Simulation summary

potassium azide (KN3) [R-3m] | DFT (r2SCAN) | ρ 1.65 g/cm3 | energy above the lowest-energy combination of other phases 23 meV per atom | E_coh 3.97 eV/atom [measured: KN3 (body-centred tetragonal, I4/mcm): density 2.04 g/cm³]
bismuth dioxide (BiO2) [C2/c] | DFT (r2SCAN) | ρ 9.34 g/cm3 | energy above the lowest-energy combination of other phases -1 meV per atom | E_coh 3.75 eV/atom
Ag3Ca2F13 [P-1], nonmagnetic calculation | DFT (r2SCAN) | ρ 3.98 g/cm3 | E_coh 3.52 eV/atom
manganese oxyhydroxide (MnO(OH)) [P21] | r2SCAN+U | ρ 4.36 g/cm3 | energy above the lowest-energy combination of other phases 21 meV per atom [measured: MnO(OH) (phase not stated): density 4.14 g/cm³]